Computed values

VWRhAu (No. 47) | HSE06 | lowest zone-center optical phonon frequency (negative if imaginary) 66.63 cm-1
Y3Sc3CuSi2 (No. 189) | vdW-DF3-opt2 | V/N 22.0 Å³ per atom
Al2S2Se (No. 109), in the Ga2S2Se lattice | HSE06 | calculated minimum direct energy gap 4.030 eV
Heusler HfPd2Sn (No. 225) | BEEF-vdW | E_form -0.66 eV/atom
Ta4NbCN4 (No. 156) | PBEsol | lowest zone-center optical phonon frequency (negative if imaginary) 84.27 cm-1 | phonon-limited basal-plane resistivity at 300 K 15.25 uOhm cm | 300 K lattice-scattering resistivity along c 191.7 uOhm cm | electron-phonon coupling constant λ 0.207 | conduction-electron mean free path at 300 K 9.550 nm
Y3NiIn2Al3 (No. 189) | PBEsol | V/N 20.8 Å³ per atom
MgLa2Y (P4mm) | SOGGA | E_form -0.04 eV/atom
GaBNP (No. 156), under 4 GPa pressure | r2SCAN | a-axis length 3.164 Å | cell length c 5.324 Å | density ρ 4.514 g/cc | mean NN distance 1.769 Å | shortest P–neighbor distance in the first coordination shell 1.966 Å | largest P–ligand distance in the first coordination shell 1.966 Å